{"compound": "BaCaNb2O6", "space_group": "P4/mmm", "system": "+1.5% biaxial strain in the (110) plane, other dimensions held", "method": "revPBE", "density of states within about 0.2 eV of the Fermi level [states/eV per atom]": 0.258}